Crystal, Symmetry, Functional, Bulk modulus [GPa]
Mo3Sb, Pm-3n, SG4, 243